{"compound": "Si", "system": "substitutional Co, charge -1, spin 1, about Cs symmetry, nucleus: Si with 4 Si at 2.35 to 2.36 Å, 5.93 Å from the atom with the most spin, mean of 4 alike", "method": "DD-PBE0 on HSE06 geometries", "remark": "the isotropic part lacks core polarization", "isotropic ²⁹Si hyperfine coupling a [MHz]": -8.28, "axial ²⁹Si hyperfine coupling b (A∥ = a + 2b) [MHz]": -1.05}